Calculated properties

monoclinic Sr2MgNpO6 in P2_1/c; r2SCAN+U; absolute value of eQV_zz/h at the magnesium nucleus: 0.545 MHz; highest NQR transition frequency for Mg: 0.160 MHz
Ca2Pd2Au15 in R-3m; r²SCAN; absolute value of eQV_zz/h at the palladium nucleus: 52.9 MHz; highest NQR transition frequency for Pd: 15.9 MHz
tetragonal Ca2ScAu4Ga3 in P-4m2; r²SCAN; absolute value of eQV_zz/h at the scandium nucleus: 10.1 MHz; highest NQR transition frequency for Sc: 2.16 MHz
rhombohedral BaPdZnIn in R3m; r²SCAN; absolute value of eQV_zz/h at the palladium nucleus: 160 MHz; highest NQR transition frequency for Pd: 47.9 MHz; principal component of the electric field gradient at the zinc site: 10.0 ×10²¹ V/m²; electric field gradient asymmetry η at the zinc nucleus: 0.00; absolute value of eQV_zz/h at the zinc nucleus: 29.6 MHz; highest NQR transition frequency for Zn: 8.88 MHz